{"compound": "free-standing (111) slab of polar orthorhombic (Pca21) ZrO2 with 5 cation layers", "system": "polar along c, each face carrying 4 H2O per 46 Å² cell, with 1 H⁺ fewer on the positive face and 1 more on the negative face", "method": "one-shot HSE06 on r²SCAN+rVV10 orbitals and geometries", "remark": "this method missed its lab check; some molecules are loosely bound and turn easily; sensitive to the arrangement of H; the k-mesh can miss a band edge", "ionisation energy (from the bulk band edge, polarization's positive face) [eV]": 7.00, "ionisation energy (from the bulk band edge, polarization's negative face) [eV]": 6.16}
{"compound": "a free-standing (100) film of 6 cation layers cut from rutile (P42/mnm) TiO2", "system": "2×2 cell, with 5 H2O taken up on each face per 54 Å² cell", "method": "one-shot HSE06 on r²SCAN+rVV10 orbitals and geometries", "remark": "not checked against measurements; some molecules are loosely bound and turn easily; sensitive to the arrangement of H; the k-mesh can miss a band edge", "ionisation energy (mean of both faces) [eV]": 7.17}
{"compound": "freestanding Hf0.5Zr0.5O2 membrane with (-101) faces and 8 cation layers, derived from the monoclinic P21/c polymorph", "system": "layered Hf/Zr ordering, 3 adsorbed HCl per face, 35 Å² surface cell", "method": "r²SCAN+rVV10", "remark": "not checked against measurements; sensitive to the arrangement of H; the k-mesh can miss a band edge", "ionisation energy (mean of both faces) [eV]": 7.91, "electron affinity (mean of both faces) [eV]": 4.19, "calculated band gap (counting any surface states) [eV]": 3.7}
{"compound": "freestanding (111)-oriented cubic Fm-3m HfO2 thin film with a thickness of 4 cation layers", "system": "bare slab, symmetry preserved", "method": "r²SCAN+rVV10", "remark": "the same calculation in HSE06 missed its lab check; keeps its phase only while its symmetry is held; the k-mesh can miss a band edge", "ionisation energy (from the bulk band edge, mean of both faces) [eV]": 7.17}
{"compound": "freestanding Ga2O3 membrane with (-201) faces and 8 cation layers, taken from the β polymorph (C2/m)", "system": "indices based on a 12.2 × 3.0 × 5.8 Å unit cell, bare surfaces", "method": "r²SCAN+rVV10", "remark": "the same calculation in HSE06 missed its lab check; the k-mesh can miss a band edge", "ionisation energy (from the bulk band edge, mean of both faces) [eV]": 8.34}
{"compound": "free-standing wz-ZnO(10-10) (bulk space group P6_3mc, thickness of 6 cation layers)", "system": "2×1 supercell, 2 HF adsorbed on each surface per 34 Å² cell", "method": "r²SCAN+rVV10", "remark": "not checked against measurements; sensitive to the arrangement of H; the k-mesh can miss a band edge", "ionisation energy (mean of both faces) [eV]": 8.14, "electron affinity (mean of both faces) [eV]": 6.57, "calculated band gap (counting any surface states) [eV]": 1.6}